Computed values

At the r²SCAN level, a Zn atom (bonded to 4 O; 2.77 Å from the defect) at an O vacancy holding two H (charge +2; as one H on metal and a hydroxyl; the missing O was bonded to 1 Ga and 2 Zn; nearest metals Ga at 1.9 Å, Zn at 2.0 Å, Zn at 2.5 Å, Ga at 3.3 Å and Zn at 3.4 Å) in amorphous 1:1:2 indium-gallium-zinc oxide (remark: not checked against measurements; a learned potential made the glass; without the cell's charged background, about 0.2 eV higher per unit of positive charge; with the core hole its sign may differ) shows an initial-state Zn 1s binding-energy shift (relative to its element's mean in the defect-free film) of 0.45 eV and an initial-state Zn 1s binding-energy shift (relative to the same atom without the defect) of 0.68 eV. At the r²SCAN+rVV10 level, isolated Ca atom on substrate-free 1T-TiS2 single layer with a cross-layer S vacancy pair on nearest-neighbour top and bottom sites (in its adsorbed configuration) shows a Bader charge of Ca of 1.56 e, a shortest Ca-S distance of 2.68 Å and a shortest Ca-Ti distance of 3.17 Å. According to HSE06 ΔSCF on r²SCAN+rVV10 geometries, a Zn atom (in CH3Zn; bonded to C, and to 2 O of the surface) of the adsorbed product of the step O-H* + ZnMe2 → O-ZnMe* + CH4 on ZnO(0001) (wurtzite, hydroxylated, 5.6 bridging OH/nm²) (0.92 nm⁻² coverage) (remark: its lab check passed, but had no case like this; the slab has an unscreened polarization field; the slab's own field lowers the top's lines by roughly 0.2 eV against the substrate's; the product may have lower forms) has a core-level Zn 2p3/2 binding-energy shift (relative to the substrate's own line) of 0.86 eV. At the ωB97M-V//ωB97X-D3(BJ) level, gaseous SePh2 (name: diphenylselenium) shows a Se 4p share of the orbital emptied by vertical ionization of 64 %, a C 2p share of the orbital emptied by vertical ionization of 34 % and a root-mean-square radius of the orbital emptied by vertical ionization of 2.3 Å. According to PBEsol on HSE06 geometries, C on O's site next to Mg on Al's site in alpha-Al2O3 in R-3c (charge 0, spin 1/2, about C1 symmetry, nucleus: Al with 5 O at 1.85 to 1.98 Å and 1 C at 2.05 Å, 2.05 Å from the atom with the most spin) (remark: the isotropic part lacks core polarization) has an isotropic ²⁷Al hyperfine coupling a of 50.9 MHz and an axial ²⁷Al hyperfine coupling b (A∥ = a + 2b) of 6.96 MHz. At the PBEsol level, BeSe in F-43m (in tension along [100], other stresses relaxed) (remark: past the first instability in r2SCAN) shows a true tensile stress (at 45% tensile strain) of 35.0 GPa, a true tensile stress (at 47.5% tensile strain) of 35.3 GPa, a true tensile stress (at 50% tensile strain) of 35.2 GPa, a true tensile stress (at 52.5% tensile strain) of 34.9 GPa and a true tensile stress (at 55% tensile strain) of 34.1 GPa. According to HSE06, Li on Ge's site in alpha-quartz GeO2 in P3121 (remark: the host's gap may be too narrow) has a transition level above valence band (+2/+1) of 2.22 eV, a transition level below conduction band (+2/+1) of 3.36 eV, a transition level above valence band (-1/-2) of 3.89 eV, a transition level below conduction band (-1/-2) of 1.69 eV, a transition level above valence band (-2/-3) of 4.70 eV and a transition level below conduction band (-2/-3) of 0.89 eV. According to r²SCAN, CoSi2 in No. 225 (cubic fluorite, shear plane (110), shear direction [001], all other σij = 0) (remark: not checked against measurements; the structure may change to another form before the highest stress; in r2SCAN an instability sets in before the peak) has an engineering shear strain at the peak stress of 35 %. According to HSE06, vanadium at an interstitial site complexed with a substitutional gold dopant in diamond cubic Si in No. 227 (charge +1, spin 1/2, about C2v symmetry, nucleus: Si with 4 Si at 2.36 to 2.37 Å, 7.07 Å from the atom with the most spin, mean of 2 alike) (remark: the ground state is unsure; may be spin-contaminated; the isotropic part lacks core polarization) has an isotropic ²⁹Si hyperfine coupling a of 25.3 MHz and an axial ²⁹Si hyperfine coupling b (A∥ = a + 2b) of 4.48 MHz. At the r²SCAN level, interstitial H (charge -1; with two electrons trapped on metals) in amorphous 2:1:3 indium-gallium-zinc oxide (remark: not checked against measurements; a learned potential made the glass; without the cell's charged background, about 0.2 eV higher per unit of positive charge; with the core hole its sign may differ; most sites may ionize in a larger cell; some sites aren't minima in HSE06; most sites include a lasting rearrangement of the glass; most sites are probably less stable than at charge +1) shows an initial-state O 1s binding-energy shift (averaged over the O other than a hydroxyl's within 4 Å of the defect, relative to the same atoms without it, mean over 29 sites) of -0.07 eV, an initial-state O 1s binding-energy shift (averaged over the O other than a hydroxyl's within 4 Å of the defect, relative to the same atoms without it, lowest of 29 sites) of -0.22 eV and an initial-state O 1s binding-energy shift (averaged over the O other than a hydroxyl's within 4 Å of the defect, relative to the same atoms without it, highest of 29 sites) of 0.14 eV. According to r²SCAN+rVV10, the reaction OH* + H* → H2O(g) (recombinative desorption) at an adatom and the nearest rest atom (N-H and Ga-OH) on (0001)-oriented GaN with a surface that is 2×2 reconstructed with N adatoms and otherwise covered by adsorbed hydrogen (periodic surface cell, 1.05 nm²) (remark: the saddle may be that of another motion) has a zero-point correction to the activation barrier of 0.01 eV. According to binary-encounter-Bethe (BEB) theory on G0W0 levels//ωB97X-D3(BJ), gaseous AlH(NEtMe2) (name: (ethyldimethylamine)hydridoaluminium) (remark: not checked against measurements) has an electron energy at the peak of the ionization cross section of 64 eV. At the DD-PBE0 on HSE06 geometries level, B on Mg's site next to interstitial H in MgO in Fm-3m (charge +1, spin 1/2, about Cs symmetry) (remark: this charge is never the stable one) shows a net spin on all the B atoms of 0.34 electrons, a net spin on all the H atoms of 0.27 electrons, a net spin on all the Mg atoms of 0.03 electrons and a net spin on all the O atoms of 0.37 electrons. According to HSE06, a tantalum dopant on a hafnium site complexed with a nitrogen dopant on an oxygen site in HfO2 in No. 29 (charge +1, spin 1/2, on the O site with 3 Hf at a mean 2.10 Å, about C1 symmetry, nucleus: O with 1 Ta at 2.07 Å and 2 Hf at 2.08 to 2.18 Å, 2.63 Å from the atom with the most spin) (remark: the electron may be partly the host's own) has an isotropic ¹⁷O hyperfine coupling a of -7.43 MHz, an axial ¹⁷O hyperfine coupling b (A∥ = a + 2b) of -6.19 MHz, a quadrupole coupling eQVzz/h of ¹⁷O of 2.06 MHz, a field-gradient asymmetry η of 0.81, a net spin on the atom (in its Voronoi cell) of 0.034 electrons and a net s spin on the atom (in its PAW sphere) of 0.001 electrons. At the transition-state theory with Eckart tunneling on r²SCAN-D4//ωB97X-D3(BJ) level, the vapor-phase protolysis SnCl2 + CH3C(O)OH -> Sn(CH3C(O)O)Cl + HCl (remark: the same calculation in ωB97M-V missed its lab check on rates) shows a log10 of the rate constant in cm³ molecule⁻¹ s⁻¹ (100 °C, high-pressure limit) of -13.8, a log10 of the rate constant in cm³ molecule⁻¹ s⁻¹ (200 °C, high-pressure limit) of -14.0, a log10 of the rate constant in cm³ molecule⁻¹ s⁻¹ (300 °C, high-pressure limit) of -14.0 and a log10 of the rate constant in cm³ molecule⁻¹ s⁻¹ (400 °C, high-pressure limit) of -14.1. According to r²SCAN, (100) cleavage through a layer of substitutional Ge on Mo sites in Mo in No. 229 (germanium sheet concentration 2.52/nm², equivalent to 1 in every 4 primitive planar cells, neutral supercell, split at an interlayer distance of 1.58 Å) (remark: r2SCAN probably overstates the clean faces' magnetism) has a largest atomic magnetic moment (at a rigid opening of 2.2 Å) of 0.58 μB and a largest atomic magnetic moment (rigidly separated, far apart) of 0.62 μB.